LDA predicts that monoclinic ordered ZrSi0.5Ge0.5 [P21/m, #11] (remark: doubtful: it includes the strain energy of another functional's geometry) has an E_form of -0.97 eV atom⁻¹.

MACE-MPA-0 (machine-learned potential) gives Si incorporated on the P sublattice (Si_P) in Na3As-type Li3P (under +2% of biaxial strain in the (0001) plane, 1 in 18) a substitution energy of 2.27 eV.

MACE-MPA-0 (machine-learned potential) gives a (001)-oriented monoclinic Ta3Ge2Si4 surface [C2, #5] (13.3 Å film) an E_surf of 1.61 J/m^2.

PBE predicts that a (11-20)-oriented trigonal AuCuSn2 surface [P-3m1, #164] (6.3 Å film) has an electronic DOS in a window of about ±0.2 eV centered on the Fermi energy of 0.542 states/eV per atom.